BaAs3 in C2/m; r2SCAN+rVV10; density: 5.48 g/cm³; energy above the lowest-energy combination of other phases: -26 meV/atom; cohesive energy of the solid: 3.65 eV/atom; DOS(EF): 0.06 per eV per atom
PdGe32Si31 in P-43m; DFT (r2SCAN); density: 4.01 g/cm³; energy above the lowest-energy combination of other phases: 47 meV/atom; cohesive energy of the solid: 4.23 eV/atom; DOS(EF): 0.09 per eV per atom
Y3Zn8 in Immm; DFT (r2SCAN); density: 6.31 g/cm³; energy above the lowest-energy combination of other phases: 22 meV/atom; cohesive energy of the solid: 2.59 eV/atom; DOS(EF): 0.55 per eV per atom
Mg2SnSiAs4 in I-4; r2SCAN+rVV10; density: 4.07 g/cm³; energy above the lowest-energy combination of other phases: 3 meV/atom; cohesive energy of the solid: 3.42 eV/atom
ErPSe4 in P-1; r2SCAN+D4; density: 5.28 g/cm³; energy above the lowest-energy combination of other phases: -36 meV/atom
Hg3TeSe2 in Cc; r2SCAN+rVV10; density: 7.97 g/cm³; energy above the lowest-energy combination of other phases: 21 meV/atom; cohesive energy of the solid: 1.89 eV/atom; DOS(EF): 0.01 per eV per atom